First-principles data

Q: What does DFT-PBEsol give for KNaPRb in F$\bar{4}$3m?
A: The crystal density is 2.675 g/cc, the nearest-neighbor distance averaged over all atoms is 3.302 Å, the length of lattice vector a is 7.625 Å and the ⟨d⟩ from the P site to its 8 NNs is 3.302 Å.

Q: What does r²SCAN+rVV10 give for Bi$_2$PbS$_4$ in R$\bar{3}$m?
A: The crystal density is 6.837 g/cc, the nearest-neighbor distance averaged over all atoms is 2.822 Å, the length of lattice vector a is 4.061 Å, the lattice constant c is 38.43 Å and the ⟨d⟩ from the Pb site to its 6 NNs is 2.945 Å.
Measurements on Bi2PbS4 (galenobismutite, Pnma) find a density of 7.04 g/cm³.

Q: What does DFT (r2SCAN) give for nickel germanide in P4/nmm?
A: The crystal density is 8.409 g/cc, the nearest-neighbor distance averaged over all atoms is 2.341 Å, the length of lattice vector a is 3.298 Å, the lattice constant c is 4.768 Å and the ⟨d⟩ from the Ge site to its 10 NNs is 2.597 Å.

Task: estimate the rVV10 result for C$_2$CoN$_2$S$_2$ in P$\bar{1}$.
Answer: crystal density 2.690 g/cc, nearest-neighbor distance averaged over all atoms 1.411 Å, length of lattice vector a 3.673 Å, b-axis lattice constant 5.403 Å, lattice constant c 5.929 Å and ⟨d⟩ from the Co site to its 2 NNs 1.855 Å
Measurements on C2CoN2S2 (C2/m) find a density of 1.955 g/cm³.

Task: estimate the DFT (r2SCAN) result for TaZn$_3$ in P$\bar{6}$m2.
Answer: crystal density 10.12 g/cc, nearest-neighbor distance averaged over all atoms 2.713 Å, length of lattice vector a 2.840 Å, lattice constant c 8.853 Å and ⟨d⟩ from the Zn site to its 12 NNs 2.784 Å

Task: estimate the DFT (r2SCAN) result for CoCuW$_2$ in Pmm2.
Answer: crystal density 15.37 g/cc, nearest-neighbor distance averaged over all atoms 2.601 Å, length of lattice vector a 2.651 Å, b-axis lattice constant 4.295 Å, lattice constant c 4.650 Å and ⟨d⟩ from the Cu site to its 12 NNs 2.646 Å

Task: estimate the DFT-PBEsol result for Cl$_2$Li$_5$N in Immm.
Answer: crystal density 1.646 g/cc, nearest-neighbor distance averaged over all atoms 2.055 Å, length of lattice vector a 3.768 Å, b-axis lattice constant 5.678 Å, lattice constant c 11.28 Å and ⟨d⟩ from the Cl site to its 6 NNs 2.529 Å

Q: What does DFT (r2SCAN) give for Ag$_2$BaNbS$_4$ in I222?
A: The crystal density is 4.811 g/cc, the nearest-neighbor distance averaged over all atoms is 2.490 Å, the length of lattice vector a is 6.794 Å, the b-axis lattice constant is 7.153 Å, the lattice constant c is 8.155 Å and the ⟨d⟩ from the Nb site to its 4 NNs is 2.327 Å.